At the DFT-PBE level, ScCuMn2S4 (space group P4/mmm, No. 123) shows a lattice constant a of 4.386 Å, a cell parameter along the c axis of 6.707 Å, a ρ_calc of 4.461 g cm⁻³ and an average nearest-neighbor distance ⟨d_NN⟩ of 2.347 Å.